Simulation summary

HISS predicts that cobalt on a lattice site (Co_{V}) in V (Im3̄m) (3.12% Co) has a density of states within about 0.4 eV of the Fermi level of 1.053 states/eV per atom.
PET-OMat-S (machine-learned potential) gives Mg₄Ca₃(0001) (P6₃/m) (13.6 Å film) a surface energy of 0.48 J/m2.
r2SCAN+SOC gives a neutral titanium-on-vanadium antisite (Ti_{V}) (site 1 of 2) in V₅TiSb₂ (P4̄m2) (32-atom cell) a density of states within about 0.4 eV of the Fermi level of 1.016 states/eV per atom.
B3PW91 gives HgCd₅Se₄Te₂ (P3m1) a theoretical widest gap near the Fermi level of 0.900 eV and a theoretical gap between filled and empty levels of 0.900 eV.
DFT-PBEsol predicts that the (111) surface of Mg6Si2N (Fm-3m) (19.5 Å film) has a work function of 3.93 eV.
hybrid DFT (HSE06) predicts that a rhenium-for-molybdenum substitution (Re_{Mo}) (site 2 of 3) in Mo₆VNb (P4/mmm) (1 in 24) has a density of states within about 0.4 eV of the Fermi level of 0.397 states/eV per atom.
HSE06+D3(BJ) gives a bromine-for-selenium substitution (Br_{Se}) in Zr₂HfS₄Se₂ (P3̄m1) (1 in 8) (remark: doubtful) a theoretical widest gap near the Fermi level of 1.075 eV, a net spin moment of the cell of 0.500 μB and a largest spin moment on one atom of 0.079 μB.
DFT-PBEsol gives Zn₂Ni₃Zr(101̄0) (P3̄m1) (7.2 Å film) a theoretical band gap of 0.00 eV.
HSE06+D3 predicts that an atomically thin sheet of ordered Mg₀.₅Cd₀.₅I₂ (P2/m) (2 layers) has a theoretical smallest direct gap of 3.351 eV.
DFT (r2SCAN) gives BiSrAsS₆ (P312) a formation energy of -0.38 eV/atom.
HSE06+D3(BJ) predicts that an atomically thin sheet of ThSe₂Cl₂ (C2/m) (3 layers) has a theoretical band gap of 2.18 eV.
MS-PBEl gives AgPt₂Te₃(0001) (P3̄m1) (10.3 Å film) (remark: doubtful: it includes the strain energy of another functional's geometry) a surface energy of 0.08 J/m2.
DFT (r2SCAN) predicts that Zr₂Hf₄CN₅(010) (C2/m) (14.5 Å film) has a work function of 3.04 eV.
DFT (r2SCAN) gives the neutral silicon self-interstitial (Siᵢ) in Y₈Si₃PTe₄ (R3̄m) (32-atom cell) a density of states within about 0.4 eV of the Fermi level of 0.258 states/eV per atom.
r2SCAN+SOC gives a neutral hafnium-on-rhodium antisite (Hf_{Rh}) in GaZn₂Rh₄Hf (P4/mmm) (32-atom cell) a density of states within about 0.4 eV of the Fermi level of 0.275 states/eV per atom.
hybrid DFT (HSE06) gives ordered In₀.₅Ga₁.₅NAs (R3m) a theoretical band gap of 0.00 eV.